Simulation summary

Q: What does HSE06 (partly with r2SCAN force constants) + T-matrix and Boltzmann transport give for a Ce substitutional on Ga in rhombohedral IGZO (ZnInGaO4) (R3m, #160) (ordered approximant, +1 charged defect, excl. free-carrier scattering, directional avg.) (remark: the same calculation in r2SCAN missed its lab check on dopants that give free carriers; the defect's scattering is probably a little low; the real, disordered material conducts heat much less well)?
A: The kL (300 K, defect conc. 1e17 cm⁻³) is 24.6 W/m·K, the κL at room temperature with 1 × 10¹⁸ defects/cm³ is 24.5 W/m·K, the κ_lat(300 K) at a defect concentration of 1×10¹⁹ cm⁻³ is 23.7 W/m·K, the phonon thermal conductivity at room temperature and a defect density of 1 × 10²⁰ cm⁻³ is 19.6 W/m·K and the κph (T = 300 K, n_def = 1 × 10²¹ cm⁻³) is 11.7 W/m·K.

Q: What does PBEsol (partly with r2SCAN force constants) + T-matrix and Boltzmann transport give for H on C's site in 4H-SiC (P63mc) (4H polytype, quasi-cubic (k) C site, charge -1, H relaxed off the site, no free-carrier scattering, 1e20 defects/cm³, averaged over directions) (remark: the same calculation in r2SCAN missed its lab check on dopants that give free carriers; the defect's scattering is probably a little low; from a small supercell, whose images affect the defect strongly; rough, as a distortion around the defect is nearly unstable)?
A: The lattice thermal conductivity κL at room temperature including only the force-constant perturbation of the defect is 98.4 W/m·K.

Task: estimate the PBEsol (partly with r2SCAN force constants) + T-matrix and Boltzmann transport result for interstitial C in zinc-blende InP (F-43m) (charge +2, no free-carrier scattering) (remark: the same calculation in r2SCAN missed its lab check on dopants that give free carriers; the defect's scattering is probably a little low; rough, as it's largely extrapolated to long waves; from a small supercell, whose images affect the defect strongly).
Answer: κph (T = 300 K, n_def = 1 × 10²¹ cm⁻³) 4.34 W/m·K

Q: What does PBEsol (partly with r2SCAN force constants) + T-matrix and Boltzmann transport give for Au on Ga's site in beta-Ga2O3 (C2/m) (octahedral Ga site, neutral, 1e20 defects/cm³, averaged over directions) (remark: the same calculation in r2SCAN missed its lab check)?
A: The lattice thermal conductivity at room temperature with a boundary scattering length of 20 nm is 4.99 W/m·K, the lattice thermal conductivity at room temperature with a boundary scattering length of 100 nm is 7.59 W/m·K and the lattice thermal conductivity at room temperature with a boundary scattering length of 1000 nm is 11.1 W/m·K.

Q: What does HSE06 (partly with r2SCAN force constants) + T-matrix and Boltzmann transport give for Cu on B's site in BN (F-43m) (charge -1, 1 unpaired electron, no free-carrier scattering, 1e20 defects/cm³) (remark: the same calculation in r2SCAN missed its lab check on dopants that give free carriers; leaves out scattering by the defect's spin or reorientation; rough, as its electronic state depends on the k-points; the force constants are rough)?
A: The LTC at room temperature with the defect modelled solely by its mass difference ΔM is 392 W/m·K.

Q: What does r2SCAN + T-matrix and Boltzmann transport give for Mg on Hf's site in monoclinic HfO2 (P21/c) (charge +1, 1 unpaired electron, no free-carrier scattering, averaged over directions) (remark: this method missed its lab check on dopants that give free carriers; the defect's scattering is probably a little low; leaves out scattering by the defect's spin or reorientation; the host's anharmonic force constants fit less well than usual; rough, as a distortion around the defect is nearly unstable)?
A: The kL (300 K, defect conc. 1e17 cm⁻³) is 13.0 W/m·K, the κL at room temperature with 1 × 10¹⁸ defects/cm³ is 12.9 W/m·K, the κ_lat(300 K) at a defect concentration of 1×10¹⁹ cm⁻³ is 12.1 W/m·K, the phonon thermal conductivity at room temperature and a defect density of 1 × 10²⁰ cm⁻³ is 8.62 W/m·K and the κph (T = 300 K, n_def = 1 × 10²¹ cm⁻³) is 3.87 W/m·K.

Task: estimate the r2SCAN + T-matrix and Boltzmann transport result for As on N's site in wurtzite InN (P63mc) (neutral, averaged over directions) (remark: this method missed its lab check).
Answer: kL (300 K, defect conc. 1e17 cm⁻³) 117 W/m·K, κL at room temperature with 1 × 10¹⁸ defects/cm³ 115 W/m·K, κ_lat(300 K) at a defect concentration of 1×10¹⁹ cm⁻³ 98.8 W/m·K, phonon thermal conductivity at room temperature and a defect density of 1 × 10²⁰ cm⁻³ 57.0 W/m·K and κph (T = 300 K, n_def = 1 × 10²¹ cm⁻³) 21.5 W/m·K

Task: estimate the HSE06 (partly with r2SCAN force constants) + T-matrix and Boltzmann transport result for Co on In's site in bixbyite In2O3 (Ia-3) (S6-symmetric In site, charge +1, 1 unpaired electron, no free-carrier scattering, 1e20 defects/cm³) (remark: the same calculation in r2SCAN missed its lab check on dopants that give free carriers; leaves out scattering by the defect's spin or reorientation; the change in the bonds probably reaches beyond the atoms calculated).
Answer: LTC at room temperature with the defect modelled solely by its mass difference ΔM 12.5 W/m·K

Q: What does r2SCAN + T-matrix and Boltzmann transport give for a Se substitutional on N in beta-trisilicon tetranitride (N 2c site on the threefold axis, -1 charge state, free-carrier scattering neglected, directionally averaged) (remark: this method missed its lab check on dopants that give free carriers; the defect's scattering is probably a little low; may not be converged in the phonon mesh; rough, as it's largely extrapolated to long waves; this method makes the pure crystal's conductivity far too high)?
A: The κph (T = 300 K, n_def = 1 × 10²¹ cm⁻³) is 27.2 W/m·K.